DFT results

| formula | method | result |
|---|---|---|
| SiO2(100) (P41212)/AlAs(110) heterojunction | r2SCAN+rVV10 with HSE06 band edges | valence-band offset (SiO2 minus AlAs) -2.54 eV; conduction-band offset (SiO2 minus AlAs) 3.03 eV |
| Na3Sb(10-10)/Ge2As2Te5(0001) heterojunction | r2SCAN+rVV10 with HSE06 band edges | valence-band offset (Na3Sb minus Ge2As2Te5) 0.16 eV; conduction-band offset (Na3Sb minus Ge2As2Te5) 0.60 eV |